monoclinic Rb4RuO4 (C2/m) by PBEsol → lowest zone-center optical phonon frequency (negative if imaginary) 73.41 cm-1
orthorhombic InS (Pnnm), (100) in-plane biaxial strain of +1% by PBEsol → lowest zone-center optical phonon frequency (negative if imaginary) 41.44 cm-1, ε_∞ (isotropic average) 10.84, long-wavelength refractive index n_∞ averaged over polarisation directions 3.293
rhombohedral Cu3S2Se (R3m) by PBEsol → lowest zone-center optical phonon frequency (negative if imaginary) 55.47 cm-1
tetragonal Mg4IrCu (I422), under an applied pressure of 2.5 GPa by HSE06 → lowest zone-center optical phonon frequency (negative if imaginary) 107.4 cm-1
rhombohedral MgZn2In2O6 (R3m) by r²SCAN → lowest zone-center optical phonon frequency (negative if imaginary) 56.63 cm-1, ε_∞ (isotropic average) 4.072, long-wavelength refractive index n_∞ averaged over polarisation directions 2.018
orthorhombic HfSn2 (Cmcm) by r²SCAN → lowest zone-center optical phonon frequency (negative if imaginary) 57.75 cm-1
tetragonal Cs2TeO4 (I-42m) by LDA → lowest zone-center optical phonon frequency (negative if imaginary) 26.10 cm-1, ε_∞ (isotropic average) 2.288, long-wavelength refractive index n_∞ averaged over polarisation directions 1.512, n_e − n_o -0.016
Ba4O3 (P-43m), +3.6% biaxial strain in the (111) plane, other dimensions held by MACE-MPA-0 (machine-learned potential) → lowest zone-center optical phonon frequency (negative if imaginary) 69.59 cm-1
tetragonal GaAl2BN4 (I-42m) by PBEsol → lowest zone-center optical phonon frequency (negative if imaginary) 263.7 cm-1, ε_∞ (isotropic average) 5.222, Tr(κ_L)/3 at 300 K 74.38 W/(m·K), 300 K lattice thermal conductivity (LTC) transverse to the c axis 78.37 W/(m·K), lattice thermal conductivity in the c direction at 300 K 66.39 W/(m·K), average lattice thermal conductivity of the isotopically pure crystal at 300 K 77.53 W/(m·K)
rhombohedral Ca2CdWO6 (R3) by r²SCAN → lowest zone-center optical phonon frequency (negative if imaginary) 123.9 cm-1, ε_∞ (isotropic average) 4.289, long-wavelength refractive index n_∞ averaged over polarisation directions 2.071, n_e − n_o -0.033
rhombohedral BaPbI (R-3m) by r2SCAN+D3(BJ) → lowest zone-center optical phonon frequency (negative if imaginary) 36.36 cm-1
HfZrTi2As2 (I4mm), at 10 GPa by PBEsol → lowest zone-center optical phonon frequency (negative if imaginary) 114.0 cm-1
Hg3As2I2 (C2/m) by LDA → lowest zone-center optical phonon frequency (negative if imaginary) 29.13 cm-1
wurtzite ZnTe (P63mc), (11-20) in-plane biaxial strain of +3% by PBEsol+D3(BJ) → lowest zone-center optical phonon frequency (negative if imaginary) 39.03 cm-1
hexagonal TiNbAl (P63/mmc), under +1.2% shear between [11-20] and [1-100] by r²SCAN → lowest zone-center optical phonon frequency (negative if imaginary) 119.1 cm-1
InGaSSe (R3m) by MACE-MPA-0+D3(BJ) (machine-learned potential) → lowest zone-center optical phonon frequency (negative if imaginary) 26.44 cm-1
cubic Ba3AlO (Pm-3m) by LDA → lowest zone-center optical phonon frequency (negative if imaginary) 26.73 cm-1
tetragonal MgAgZn (I4mm) by PET-OMAD-S (machine-learned potential) → lowest zone-center optical phonon frequency (negative if imaginary) 133.3 cm-1
hexagonal Zr5CN4 (P-6m2) by PBEsol → lowest zone-center optical phonon frequency (negative if imaginary) 48.80 cm-1, basal-plane resistivity due to electron-phonon scattering at 300 K 72.40 μΩ cm, phonon-induced electrical resistivity in the c direction at 300 K 49.17 μΩ cm, λ_ep 0.729, electron mean free path at 300 K 2.356 nm
hexagonal SrTe (P63/mmc), under an applied pressure of 4.5 GPa by optB88-vdW → lowest zone-center optical phonon frequency (negative if imaginary) 93.56 cm-1
1T-PdSe2 by PBEsol → lowest zone-center optical phonon frequency (negative if imaginary) 112.1 cm-1
orthorhombic Hf4AuZn (Cmmm) by PBEsol → lowest zone-center optical phonon frequency (negative if imaginary) 66.23 cm-1
MnPd2Ga (Fm-3m) by MACE-MPA-0 (machine-learned potential) → lowest zone-center optical phonon frequency (negative if imaginary) 123.7 cm-1
tetragonal Y2GaAl (P4/mmm) by HSE06 → lowest zone-center optical phonon frequency (negative if imaginary) 111.4 cm-1